| Compound | Symmetry | Theory | Computed E$_{gap}$ [eV] | experimental value |
|---|---|---|---|---|
| AlF$_{4}$Rb | P4/mmm | HSE06 | 9.28 | - |
| CaO$_{4}$V$_{2}$ | I4$_{1}$/a | r2SCAN | 0.68 | CaO4V2 (calcium ferrite type, Pnma): optical gap 0.07 eV (polycrystal, optical conductivity) |
| Cl$_{3}$CrRb | P3$_{1}$21 | PBE+U | 0.86 | - |
| cubic BiF$_{3}$ | - | PBE | 3.95 | - |
| NiPV$_{4}$ | P4/mcc | r2SCAN | 0.00 | - |
| CuNi$_{2}$O$_{3}$ | C2/m | r2SCAN+U | 1.20 | - |
| K$_{3}$P$_{7}$S$_{19}$ | P2$_{1}$ | DD-r2SCANH | 3.48 | - |
| cubic FeS$_{2}$ | - | HSE06 | 2.23 | - |
| Cu$_{3}$S$_{3}$Sc | R$\bar{3}$ | HSE06 | 1.95 | Cu3S3Sc (trigonal, P-3): band gap 1.86 eV (thermal gap from conductivity) |
| Be$_{2}$H$_{6}$Mg | C2 | DD-r2SCANH | 7.94 | - |
| AcKS$_{4}$Si | P2$_{1}$/m | HSEsol | 3.68 | - |
| RbK3S2 | P-4m2 | GW (G0W0 from r2SCAN) | 4.09 | - |